RPA@r2SCAN gives ordered BSi₀.₅Ge₁.₅P (C2, monoclinic) an energy of mixing from BSi2P and BGe2P in the I-42d structure of 0.834 meV/atom.